With r2SCAN meta-GGA, we obtain for a freestanding 0.74-nm-thick (010)-oriented thin film of Ni₂Si (No. 62) (4 atomic layers, 300 K, current along [100], by projection on atomic spheres) a G_layer/G_total (ballistic, layer 1 from the top, Ni/Si) of 27.4 % and a G_layer/G_total (ballistic, layer 2 from the top, Ni/Si) of 22.6 %. Calculations on a free-standing [100] NW (diameter 1.32 nm) of ZrSi₂ (No. 63) (30 atoms per repeat, as Zr10Si20, 300 K, current along the wire, by projection on atomic spheres) with r2SCAN meta-GGA (remark: partly reconstructed from the ideal cut) yield a fraction of the ballistic conductance carried by undercoordinated atoms of 77.0 %.